Simulation summary

crystal  symmetry  system  experiment  method  remark  result
KLaO2  R-3m  under biaxial strain of +2.4% in the (10-10) plane  -  HSE06@PBE  -  calculated E_gap 5.31 eV
Pb7Si  P3m1  -  -  PET-MAD-S 1.6 (machine-learned potential)  without LO-TO splitting  maximum zone-center phonon frequency (no LO-TO splitting) 265 cm-1
half-Heusler ScPtSb  F-43m  -  -  r2SCANh  -  calculated E_g (direct) 1.650 eV
wurtzite ZnO  -  -  band gap 3.2 eV (300 K)  DFT-PBEsol  -  calculated E_gap 0.69 eV
HfZr3Ru2N6  P-3m1  -  -  DFT-r2SCAN  -  DOS within ~0.4 eV of E_F 0.414 states/eV per atom
YScAl2O6  I-42m  -  -  PBEsol0  -  calculated E_g (direct) 5.410 eV
SrPbHf2O6  P4/mmm  -  -  DFT-PBEsol  -  volume 13.8 Å³ per atom
Sr2TiRuO6  P4/mbm  -2% biaxial strain in the (001) plane  -  DFT-PBE  -  magnetic moment 0.11 μB/atom